AgPt5F28 (P-1) by r²SCAN -> volume per atom 16.1 Å³ per atom
hexagonal Ni3In2Sn (P6/mmm, no. 191) by r²SCAN -> shear modulus 53 GPa, Young's modulus 139 GPa
tetragonal TiZnSb (P4/nmm, no. 129) by r²SCAN -> shear modulus 52 GPa, Young's modulus 131 GPa
2H-LiNbSe2 by r2SCAN+rVV10 -> bulk elastic modulus 75 GPa
AlCr4Te4 (I4/m) by r²SCAN -> E_f -0.23 eV atom⁻¹
orthorhombic Ba2CeCu4O8 (Cmmm, no. 65) by r²SCAN -> maximum local magnetic moment 0.38 Bohr magnetons, μ_0M_s 0.00 T, unsigned degree of spin polarisation at E_F 0.00 %, energy of the lowest non-ferromagnetic order relative to the ferromagnetic state -15 meV per magnetic atom
NaGdZn6V16O48 (P1) by r2SCANh -> volume per atom 12.3 Å³ per atom
tetragonal Sr2Bi2O4Se(001) slab (I4/mmm, no. 139) by r2SCAN+rVV10 -> γ_surf 0.22 J/m²
RbNaNi2RhPtAl2Si2 (Pmm2) by r2SCAN+rVV10 -> E_f -0.50 eV atom⁻¹
trigonal MnAl35ON35 (P3m1, no. 156) by r²SCAN -> calculated density 3.32 g/cc, E_compound − E_competing phases 18 meV atom⁻¹, cohesion energy 5.79 eV atom⁻¹
trigonal NaPt3In5Ga (P-3m1, no. 164) by r2SCAN+rVV10 -> calculated density 9.17 g/cc, E_compound − E_competing phases 58 meV atom⁻¹, cohesion energy 4.07 eV atom⁻¹, D(E_F) 0.42 per eV per atom
Ag (P-3m1) by r2SCAN+rVV10 -> E_f 0.06 eV atom⁻¹